hybrid DFT (HSE06) gives Ga₃Al₂N₂As₃(11-20) (R3m, rhombohedral) (3.7 Å film) a calculated min. direct gap of 2.967 eV.

DFT-PBEsol predicts that Pt₅PdCu₆ (P2/m, monoclinic) has a θD from the mean sound velocity of 297.8 K.

DFT (r2SCAN) predicts that V substituting for Zn in ilmenite-type ZnTiO3 (R-3) (12.5% V) has a cell spin magnetic moment of 3 μB and a largest on-site spin moment of 2.107 μB.

EV93 gives a sheet of GeRhTe₃ an electron affinity (EA) of 3.84 eV.

MS-B86bl predicts that Ga₂TeSe₄ (I4/m, tetragonal) has a hole effective mass mh* harmonically averaged over directions of 1.237 mₑ.

DFT-PBEsol gives a neutral Cu-on-Nb antisite (next to 10 Co, 2 Cu, 3 Nb and 1 Ta) in TaNb3Co6Cu2 (Cm) (36-atom cell) a density of electronic states g(E) within roughly 0.4 eV on either side of the Fermi level of 1.225 states/eV per atom.

GLLB-SC gives Cd₂ZnSeTe₂ (I-4m2, tetragonal) a hole effective mass mh* harmonically averaged over directions of 0.206 mₑ.

r2SCAN+rVV10+SOC predicts that the (110) surface of Pb4CdS5 (I4) (6.5 Å film) has an E_vac − E_VBM of 4.94 eV.